Crystal & Symmetry & System & Functional & Remark & E$_{vac}$ − E$_{CBM}$ [eV] \\
\hline
trirutile LiNbWO$_6$(100) surface & - & 9.4-Å-thick slab & sX-LDA & - & 4.96 \\
RbNaTeBr$_6$(11$\bar{2}$0) surface & P312 & 14.7-Å-thick slab & rMS-RPBEl & - & 4.51 \\
ZrSSe & P2/m & two-dimensional structure, 3 layers thick & rVV10 & - & 5.49 \\
SnZnO$_2$(001) surface & P$\bar{1}$ & 4.4-Å-thick slab & DFT-HSE06 & - & 2.69 \\
Cs$_2$SnHgBr$_6$(11$\bar{2}$0) surface & R$\bar{3}$ & 12.0-Å-thick slab & mBEEF & - & 4.70 \\
TaRuO4 & I41md & (110) surface, 9.6 Å film & DFT-r2SCAN & - & 6.24 \\
PtOF$_2$ & - & selenium-on-fluorine substitution (SeF) (2-fold site) in a sheet, 1-in-16 replacement & SOGGA & doubtful & 7.01 \\
In$_3$Al$_2$Sb$_5$(11$\bar{2}$0) surface & R3m & 4.5-Å-thick slab & WC & - & 3.56 \\
Cs2HgSnTe4 & #121 & (1 0 0)-oriented surface, slab thickness = 4.5 Å & DFT-r2SCAN & - & 3.46 \\
In6Ga2TeSe7 & Cm & sheet, 2 layers & HSE06+D3 & doubtful & 4.05 \\
InGaSe$_3$(010) surface & Cc & 11.9-Å-thick slab & DFT-r2SCAN & - & 4.45 \\
RbLiPbCl$_6$(11$\bar{2}$0) surface & P312 & 9.9-Å-thick slab & DFT (LDA) & - & 6.29 \\
GaSBr & Pmn2$_1$ & two-dimensional structure, 3 layers thick & HSE06+D3 & - & 4.00 \\
AgCrP$_2$S$_6$ & P2/c & two-dimensional structure, 2 layers thick & r2SCAN+rVV10 & not the ground state & 4.88 \\
MgCd2S3 & - & (10-10) film, about 10 Å thick ({211} on the underlying cubic axes), with Hg for the outermost Cd & DFT (LDA) & - & 5.24 \\
Ca$_2$Zr$_3$O$_8$(100) surface & C2/m & 5.2-Å-thick slab & SG4 & - & 0.80 \\
tetragonal KBH$_4$(001) surface & - & 16.3-Å-thick slab & DFT-r2SCAN & - & 0.52 \\
Sb$_2$SeTe$_2$ & - & two-dimensional structure & HISS & - & 4.57 \\
Bi3PS3 & P21/m & (010) surface, 8.1 Å film & N12-SX & - & 3.94 \\
spodumene (LiAlSi$_2$O$_6$) & - & (001)-oriented surface, 9.8-Å-thick slab & v2-sregTM & - & 2.94 \\
MoNCl3 & P-1 & sheet, 1 layer & rVV10 & - & 6.13 \\
TlHClBr(010) surface & Cm & 12.5-Å-thick slab & DFT-r2SCAN & - & 2.38 \\
In$_3$NAsSb(010) surface & Cm & 6.1-Å-thick slab & DFT (LDA) & - & 4.44 \\
YNbIr$_2$Sb$_2$(010) surface & Pmn2$_1$ & 9.0-Å-thick slab & DFT-HSE06 & - & 3.12 \\